compound & space group & case & theory & result \\
\hline
CoNiSi4 & P4/mmm & -1.5% biaxial strain in the (001) plane & GFN1-xTB (tight binding) & lowest optical phonon at the zone centre (negative if imaginary) 42.15 cm⁻¹ \\
ordered CdS$_{0.75}$Te$_{0.25}$ & No. 156 & under biaxial strain of -3.6% in the (0001) plane, other dimensions fixed & Stillinger-Weber (force field) & lowest optical phonon at the zone centre (negative if imaginary) 49.90 cm⁻¹ \\
CdSe & - & ultrathin sheet & rSCAN & lowest optical phonon at the zone centre (negative if imaginary) 31.76 cm⁻¹ \\
CuPt-ordered In$_{0.5}$Ga$_{0.5}$Sb & - & at 4 GPa & PET-OMAD-S+D3(BJ) (machine-learned potential) & lowest optical phonon at the zone centre (negative if imaginary) 20.36 cm⁻¹ \\
ZrGe$_{2}$SiO$_{8}$ & No. 65 & under biaxial strain of +1.6% in the (001) plane & DFT (PBEsol) & lowest optical phonon at the zone centre (negative if imaginary) 45.46 cm⁻¹; mean electronic relative permittivity 4.551; long-wavelength refractive index (mean over directions) 2.133 \\
Mo$_{3}$MnN$_{4}$ & No. 10 & - & SevenNet-0 (machine-learned potential) & lowest optical phonon at the zone centre (negative if imaginary) -93.38 cm⁻¹ \\
Li$_{2}$NiH$_{4}$ & No. 139 & - & DFT (PBE) & lowest optical phonon at the zone centre (negative if imaginary) 220.1 cm⁻¹ \\
Ag$_{6}$SbBi & No. 187 & - & PET-MAD-S 1.6 (machine-learned potential) & lowest optical phonon at the zone centre (negative if imaginary) -47.33 cm⁻¹ \\
YScP$_{2}$ & No. 123 & - & DFT (LDA) & lowest optical phonon at the zone centre (negative if imaginary) 136.0 cm⁻¹ \\
Hg$_{2}$O & No. 224 & same cell size and shape as Ag$_{2}$O & MACE-MPA-0 (machine-learned potential) & lowest optical phonon at the zone centre (negative if imaginary) -72.58 cm⁻¹ \\
WAlN2 & P3m1 & - & PET-MAD-S 1.6 (machine-learned potential) & lowest optical phonon at the zone centre (negative if imaginary) 126.8 cm⁻¹ \\
Pd8Ge3Si & P-6m2 & - & MACE-MPA-0 (machine-learned potential) & lowest optical phonon at the zone centre (negative if imaginary) -59.26 cm⁻¹ \\